Si(111), with one H on each top Si atom, etch step (*Si)3SiH + H2O(g) + NH3(g) → (*Si)3Si(OH) + H2(g) + NH3(g) (H2O replacing H, with NH3 as the proton's relay), 1.15 nm² cell | r2SCAN+rVV10 (remark: not checked against measurements) | ΔE_co-ads of the two molecules prior to reaction (negative means binding) -0.55 eV | reaction energy from the separated reactants to the separated products -0.61 eV | reaction energy from the separated reactants to the adsorbed products, before desorption -0.81 eV | combined desorption energy of the two gas-phase products 0.21 eV
pristine AlN(10-10) after adsorption of 9.7 HCl/nm², 0.93 nm² surface cell | r2SCAN+rVV10 (remark: a rebuilt layer, which a real surface needn't reach) | mean net atomic charge (Bader) of added Cl with 1 Al neighbors -0.82 e | average Cl-Al distance for added Cl with 1 bonded Al neighbors 2.144 Å
MoO₂Cl₂ adsorbate on a substrate-free WS₂ monolayer, non-dissociative adsorption, θ = 0.72 nm⁻² | r2SCAN+rVV10 (remark: not checked against measurements) | adsorbate binding energy E_b (more negative = stronger binding) -0.41 eV
cyclo[CH(SiCl)CHCHCHCH] adsorbed on Sc/Si-terminated ScSi(010) (axes c < a < b) | rev-vdW-DF2 (remark: the program warned about an electronic state; some starts fell apart, so it may be short-lived) | shortest Cl–Sc bond length between adsorbate and surface 2.53 Å | shortest bond from adsorbate Si to surface Si 2.54 Å | shortest Si–Sc bond length between adsorbate and surface 2.60 Å | shortest C–Sc bond length between adsorbate and surface 2.15 Å | shortest H–Sc bond length between adsorbate and surface 1.98 Å | internal Cl-Si bond length of the adsorbate 2.37 Å
wurtzite-type AlN with magnesium substituted on 25% and zirconium on 25% of the cation sites, fully relaxed, single Al₂₄Mg₁₂Zr₁₂N₄₈ SQS | DFT (LDA) | c-axis longitudinal acoustic velocity with piezoelectric stiffening 7.61 km/s
hydroxylated bixbyite In₂O₃(111) with 3.4 bridging OH/nm², reaction O-InMe2* + O → O-InMe(CH2)* + OH (hydrogen abstraction by a radical; following O-H* + InMe3 → O-InMe2* + CH4; the grafted In is bonded to one O and one OH of the surface), 1.78 nm² surface cell | rev-vdW-DF2//r2SCAN+rVV10 (remark: not checked against measurements) | reaction energy from separated reactants to separated products -0.19 eV
the gas-phase reaction MoCl6 → MoCl5 + Cl | a collision-limit estimate on PBE0-D3(BJ) (remark: not checked against measurements) | maximum possible log10 k∞ at 200 °C, k∞ in s⁻¹ 3.8 | maximum possible log10 k∞ at 300 °C, k∞ in s⁻¹ 6.3 | maximum possible log10 k∞ at 400 °C, k∞ in s⁻¹ 8.0
Hf₀.₅Zr₀.₅O₂ in the orthorhombic Pbcn structure with 12.5% In and 12.5% Nb substitution on the cation sublattice, fully relaxed, single Hf₁₂Zr₁₂In₄Nb₄O₆₄ SQS | DFT (PBEsol) (remark: not checked against measurements) | smallest pseudocubic lattice constant 4.919 Å | intermediate axis length of the pseudocubic unit cell 5.195 Å | longest pseudocubic lattice constant 5.720 Å